Q: What does r2SCAN give for CaTi$_{2}$WO$_{8}$ (C2/m, no. 12)?
A: The hole mass (harmonic mean over directions) is 2.095 m_e.

Task: estimate the optB88-vdW result for the point defect $\mathrm{Pt_{Ge}}$ in C11b molybdenum digermanide (site fraction 1/18).
Answer: substitution energy 0.80 eV

Task: estimate the PBEsol result for the point defect $\mathrm{Mo_{V}}$ (site 2 of 4) in HfTa$_{3}$V$_{4}$C$_{8}$ (Pm, no. 6) (site fraction 1/8).
Answer: density of states within about 0.4 eV of the Fermi level 0.415 states/eV per atom

Q: What does PBEsol give for a neutral Mn vacancy (next to 4 Fe and 4 Mn) in Mn3Fe4Co (C2/m) (32-atom cell) (remark: doubtful)?
A: The density of states within about 0.4 eV of the Fermi level is 1.178 states/eV per atom, the spin polarisation near the Fermi level is 25.80 %, the net spin moment of the cell is 51.88 μB and the largest spin moment on one atom is 2.411 μB.

Task: estimate the r2SCAN result for the (010) surface of NiCu$_{2}$Sn$_{4}$ (C2/m, no. 12) (film thickness 6.2 Å).
Answer: theoretical band gap 0.00 eV

Q: What does HISS give for NbW$_{3}$Se$_{8}$ (Imm2, no. 44)?
A: The density of states within about 0.4 eV of the Fermi level is 0.189 states/eV per atom.

Q: What does HISS give for the (010) surface of ScRh$_{6}$Ga$_{5}$ (Cmmm, no. 65) (film thickness 6.4 Å) (remark: doubtful: it includes the strain energy of another functional's geometry)?
A: The surface energy is 1.78 J/m2.

Q: What does LDA give for a (001) slab of Ba$_{3}$Pd$_{3}$Cu (≈15-Å-thick layer, indices in the ordered crystal's lattice basis)?
A: The density of states within about 0.2 eV of the Fermi level is 0.343 states/eV per atom.

Task: estimate the r2SCAN result for the (001) surface of cadmium(II) telluride (Pnma, no. 62) (film thickness 7.7 Å) (remark: doubtful: the cells may differ in a second way, such as a distortion that only some of them made, so their differences needn't come from the stated change).
Answer: ionization energy 5.79 eV
Measurements on CdTe (F-43m) find an ionisation energy of 5.8 eV.

Q: What does HSE06 give for Cs$_{2}$SiH$_{6}$ (Fm$\bar{3}$m, no. 225)?
A: The theoretical smallest direct gap is 3.771 eV and the hole mass (harmonic mean over directions) is 1.961 m_e.

Q: What does PBEsol give for the point defect $\mathrm{Au_{Ga}}$ in corundum-type gallia (6.25% Au doping) (remark: doubtful)?
A: The theoretical widest gap near the Fermi level is 1.370 eV.
When undoped Ga2O3 (α, corundum, R-3c) is measured, the band gap is 5.1 eV.

Task: estimate the r2SCAN+rVV10 result for a two-dimensional (2D) nanosheet of Bi$_{3}$SbGa$_{2}$Te$_{9}$ (Cm, no. 8) (number of layers: 1).
Answer: mean distance to the nearest neighbour 2.852 Å, height between the outermost atoms 8.005 Å, lattice constant a 4.246 Å and lattice constant b 21.99 Å

Task: estimate the r2SCAN result for the (100) surface of Ta$_{2}$InSe$_{2}$S$_{2}$ (Imm2, no. 44) (film thickness 5.1 Å).
Answer: theoretical band gap 0.00 eV

Task: estimate the r2SCAN result for CaCu2Al2 (P4/nmm).
Answer: lattice constant a 4.168 Å and lattice constant c 10.25 Å

Q: What does PET-OMat-S (machine-learned potential) give for the point defect $\mathrm{Ru_{Rh}}$ in TaMn$_{4}$Rh (F$\bar{4}$3m, no. 216) (site fraction 1/4)?
A: The substitution energy is 0.24 eV.

Task: estimate the r2SCAN+D3(BJ)-ATM result for the (010) surface of CdZnO2 (Pna21) (3.4 Å film).
Answer: electron affinity 4.18 eV

Q: What does HSE06 give for the point defect $\mathrm{Mg_{Sc}}$ in discandium carbide (P$\bar{3}$m1, no. 164) (site fraction 1/18)?
A: The substitution energy is 1.04 eV.

Q: What does r2SCAN+D3(BJ) give for InGaSe$_{3}$ (Cmc2$_{1}$, no. 36)?
A: The formation energy is -0.70 eV/atom.

Q: What does r2SCAN give for Sr$_{2}$CaPbS$_{4}$ (P2/m, no. 10)?
A: The formation energy is -2.02 eV/atom.

Task: estimate the N12 result for the point defect $\mathrm{O_{i}}^{0}$ in Cu$_{2}$NiSnO$_{4}$ (P2/m, no. 10) (32 atoms per supercell, pure elements as reference) (remark: doubtful: it includes the strain energy of another functional's geometry).
Answer: formation energy 0.14 eV

Task: estimate the HSE06 result for the point defect $\mathrm{C_{i}}^{0}$ in Ti$_{8}$C$_{4}$O$_{3}$ (C2/m, no. 12) (30 atoms/cell).
Answer: density of states within about 0.4 eV of the Fermi level 0.274 states/eV per atom

Task: estimate the r2SCAN result for the (100) surface of U2Ir2Sn (P4/mbm) (11.4 Å film).
Answer: net magnetic moment 0.79 μB/atom

Q: What does HSE06 give for the (110) surface of LiI (Fm-3m) (8.4 Å film)?
A: The theoretical smallest direct gap is 4.748 eV.
As measured, bulk LiI (rock salt, Fm-3m) has a band gap of 6.1 eV (mostly low-temperature values).

Q: What does vdW-DF-cx give for Ti$_{4}$TaW$_{13}$ (Cm, no. 8) (dopants on mutually distant sites) (remark: doubtful: it includes the strain energy of another functional's geometry)?
A: The interaction energy of the pair (negative for attraction) is 0.041 eV.

Task: estimate the r2SCAN result for the point defect $\mathrm{Mo_{Ta}}$ in TaNbW$_{6}$ (P4/mmm, no. 123) (site fraction 1/4).
Answer: density of states within about 0.4 eV of the Fermi level 0.381 states/eV per atom

Task: estimate the r2SCAN result for the (100) surface of ZrTiSi$_{4}$ (Pmma, no. 51) (film thickness 3.6 Å).
Answer: work function 4.30 eV

Q: What does r2SCAN give for Al$_{8}$Si (I4/mmm, no. 139)?
A: The formation energy is 0.06 eV/atom.

Q: What does PBEsol give for the point defect $\mathrm{v_{Si}}^{0}$ in NbSi (P2$_{1}$3, no. 198) (32-atom host supercell, Si-rich regime)?
A: The formation energy is 3.21 eV.

Task: estimate the optB86b-vdW result for Ca$_{2}$Ir$_{3}$PdGe$_{4}$ (P$\bar{4}$m2, no. 115).
Answer: density of states within about 0.4 eV of the Fermi level 0.529 states/eV per atom

Q: What does r2SCAN+D3(BJ) give for W3Mo2S5Se5 (Cm)?
A: The lattice constant a is 12.89 Å, the lattice constant b is 3.235 Å and the lattice constant c is 14.56 Å.

Task: estimate the PBEsol result for the (10$\bar{1}$0) surface of Y$_{3}$PtPd$_{2}$In$_{3}$ (P$\bar{6}$2m, no. 189) (film thickness 19.7 Å).
Answer: surface energy 1.43 J/m2

Q: What does vdW-DF3-opt2 give for the point defect $\mathrm{Sb_{Ge}}$ in LaYGeSe (R3m, no. 160) (site fraction 1/7)?
A: The density of states within about 0.4 eV of the Fermi level is 0.244 states/eV per atom.